DFT-r2SCAN predicts that a (010) film of Ta2O5 (about 13 Å thick, with S for the outermost O) has a work function Φ of 4.34 eV.